1. m-ZrO₂, W-for-Zr substitution, charge +1, spin 1/2, about C1 symmetry, nucleus: Zr with 7 O at 2.04 to 2.27 Å, 3.33 Å from the atom with the most spin: r2SCAN on HSE06 geometries (remark: hardly checked against measurements for such a metal; the isotropic part is numerically unsure by about 3 MHz; the isotropic part lacks core polarization; in a test radical the isotropic part was over 25% off the all-electron value) isotropic ⁹¹Zr hyperfine coupling a -4.60 MHz
2. monoclinic Ga₂O₃, Fe-for-Ga substitution neighboring a Zr-for-Ga substitution, charge +1, spin 5/2, on the Ga site with 6 O at a mean 2.00 Å and the Ga site with 6 O at a mean 2.00 Å, about C1 symmetry, nucleus: Zr with 6 O at 2.01 to 2.17 Å, part of the defect, 3.13 Å from the atom with the most spin: HSE06 (remark: hardly checked against measurements for such a metal; the isotropic part is numerically unsure by about 3 MHz; the isotropic part lacks core polarization) isotropic ⁹¹Zr hyperfine coupling a -1.23 MHz
3. cubic GaAs, Zr-for-Ga substitution, charge 0, spin 1/2, about D2 symmetry, nucleus: Zr with 4 As at 2.61 Å, part of the defect and with the most spin: DD-PBE0 on HSE06 geometries (remark: hardly checked against measurements for such a metal; much of the isotropic part may be the PAW potential's error; the isotropic part is numerically unsure by about 3 MHz; the orbital term is left out, and may be large; the isotropic part lacks core polarization) isotropic ⁹¹Zr hyperfine coupling a 55.4 MHz
4. polar orthorhombic HfO₂ [Pca2₁], La-for-Hf substitution neighboring a Zr-for-Hf substitution, charge 0, spin 1/2, about C1 symmetry, nucleus: Zr with 7 O at 1.98 to 2.31 Å, part of the defect, 3.69 Å from the atom with the most spin: r2SCAN on HSE06 geometries (remark: a lower, rearranged state exists; the isotropic part is numerically unsure by about 3 MHz; the electron may be partly the host's own; the isotropic part lacks core polarization; in a test radical the isotropic part was over 25% off the all-electron value) isotropic ⁹¹Zr hyperfine coupling a 0.02 MHz
5. HfZrO₄ [Pc], Ga-for-Hf substitution neighboring a N-for-O substitution, polar orthorhombic phase, Hf and Zr in alternate (001) planes, charge -1, spin 1/2, on the O site with 2 Hf and 1 Zr at a mean 2.11 Å, about C1 symmetry, nucleus: Zr with 6 O at 2.02 to 2.31 Å and 1 N at 2.25 Å, 2.25 Å from the atom with the most spin: PBEsol on HSE06 geometries (remark: this charge is never the stable one; the isotropic part is numerically unsure by about 3 MHz; the isotropic part lacks core polarization) isotropic ⁹¹Zr hyperfine coupling a 7.41 MHz
6. bixbyite In₂O₃, Mg-for-In substitution neighboring a Zr-for-In substitution, charge +1, spin 1/2, on the In site with 6 O at a mean 2.18 Å and the In site with 6 O at a mean 2.19 Å, about C1 symmetry, nucleus: Zr with 6 O at 2.05 to 2.20 Å, part of the defect, 4.98 Å from the atom with the most spin: DD-PBE0 on HSE06 geometries (remark: the isotropic part is numerically unsure by about 3 MHz; the isotropic part lacks core polarization) isotropic ⁹¹Zr hyperfine coupling a -0.10 MHz
7. wurtzite AlN, Zr-for-Al substitution neighboring H in an interstitial position, charge +1, spin 1/2, about Cs symmetry, nucleus: Zr with 5 N at 2.04 to 2.90 Å and 1 H at 2.09 Å, part of the defect, 2.09 Å from the atom with the most spin: HSE06 (remark: this charge is never the stable one; the isotropic part is numerically unsure by about 3 MHz; the isotropic part lacks core polarization) isotropic ⁹¹Zr hyperfine coupling a 15.2 MHz
8. zircon-type ZrSiO₄, oxygen–silicon divacancy, charge -3, spin 1/2, about Cs symmetry, nucleus: Zr with 7 O at 2.14 to 2.30 Å, with the most spin: PBEsol on HSE06 geometries (remark: hardly checked against measurements for such a metal; much of the isotropic part may be the PAW potential's error; the isotropic part is numerically unsure by about 3 MHz; the orbital term is left out, and may be large; the isotropic part lacks core polarization) isotropic ⁹¹Zr hyperfine coupling a -88.2 MHz